Calculated properties

formula & symmetry & functional & result \\
\hline
AuSn2GeTe4 & P2/m & r2SCAN+rVV10 & average partial charge on gold by Bader partitioning -0.17 e; average partial charge on tin by Bader partitioning 0.65 e; average partial charge on germanium by Bader partitioning 0.41 e; average partial charge on tellurium by Bader partitioning -0.39 e \\
triclinic K$_2$AuSbCl$_6$ & No. 1 & r2SCAN+rVV10 & average partial charge on potassium by Bader partitioning 0.88 e; average partial charge on gold by Bader partitioning 0.32 e; average partial charge on antimony by Bader partitioning 1.67 e; average partial charge on chlorine by Bader partitioning -0.62 e \\
Li2RhAl & F-43m & r2SCAN & average partial charge on lithium by Bader partitioning 0.83 e; average partial charge on rhodium by Bader partitioning -2.79 e; average partial charge on aluminum by Bader partitioning 1.12 e \\
monoclinic Sc$_3$AsTe$_2$ & No. 15 & r2SCAN & average partial charge on scandium by Bader partitioning 1.57 e; average partial charge on arsenic by Bader partitioning -1.93 e; average partial charge on tellurium by Bader partitioning -1.39 e \\